{"compound": "*CH3CH(CH3)OH → *CH3C(CH3)OH + *H on CO*-precovered Rh(111), 9.9 CO* nm⁻²", "system": "1.01 nm² cell", "method": "harmonic transition-state theory on optB88-vdW//rev-vdW-DF2", "remark": "the same calculation in rev-vdW-DF2 missed its lab check on clean surfaces' barriers; the barrier may be too low, as DFT didn't follow the whole path; any barrier to entering the layer is left out; may be too fast, as any rise to the separated fragments isn't counted", "log10 of the reaction probability per collision from the gas (300 °C, if the layer doesn't block it)": -4.0}
{"compound": "(Al,Gd):ZrO2, tetragonal P42/nmc, 6.25% Al plus 6.25% Gd cation-site substitution with compensating vacancies on 3.12% of O sites", "system": "stress-free, one quasi-random Zr28Al2Gd2O62 cell", "method": "DFT (LDA)", "remark": "the same calculation in r2SCAN+rVV10 missed its lab check; a more distorted form of the stress-free polar phase is lower", "energy relative to the polar Pca21 phase [meV per formula unit]": -80.5}